Calculated properties

compound; space group; functional; Weiss temperature θ_W [K]
monoclinic VWP4; Cm; DFT-r2SCAN; 139
BaCoS2; P21/m; DFT-r2SCAN; -614